reaction MoO* → Mo* + O* on Mo(110) precovered with 10.7 O per nm², periodic surface cell of 1.12 square nanometres
functional: optB88-vdW//rev-vdW-DF2
remark: the same calculation in rev-vdW-DF2 missed its lab check on clean surfaces' barriers; the layer has a lower arrangement that the search missed; the saddle has no imaginary mode on a rigid slab; the layer rearranges into a higher form than its reference, and a lower one may exist
energy of the transition state less that on the clean surface, both relative to the gas: 1.80 eV